Calculations on ZrMoSi2 (Pmm2) with PBEsol+DMFT (remark: doubtful: differences from other cells or methods may come from unequal k-meshes, smearings or other settings) yield a mass enhancement of the quasiparticles of 1.064. With PBEsol+DMFT, we obtain for BaLaNi2Bi2 (P-3m1) (remark: doubtful: differences from other cells or methods may come from unequal k-meshes, smearings or other settings) a mass enhancement of the quasiparticles of 1.445.